{"formula": "Y adatom on free-standing 1L 1H-MoS2 with one top-face S atom exchanged for O", "case": "adsorption from the upper side, relaxed", "xc": "r²SCAN+rVV10", "electrons lost by Y according to Bader charge analysis [e]": 1.86, "Hirshfeld magnetic moment of Y [Bohr magnetons]": 0.13, "total spin moment M_tot [Bohr magnetons]": 1, "shortest Y–O interatomic distance [Å]": 1.97, "shortest Y–S interatomic distance [Å]": 2.60, "shortest Y–Mo interatomic distance [Å]": 3.03}
{"formula": "one Y atom on free-standing monolayer 1H-TaS2 with one S vacancy in the upper face", "case": "where it lands from above", "xc": "rev-vdW-DF2", "electrons lost by Y according to Bader charge analysis [e]": 1.50, "Hirshfeld magnetic moment of Y [Bohr magnetons]": 0.00, "total spin moment M_tot [Bohr magnetons]": 0, "shortest Y–S interatomic distance [Å]": 2.59, "shortest Y–Ta interatomic distance [Å]": 3.07}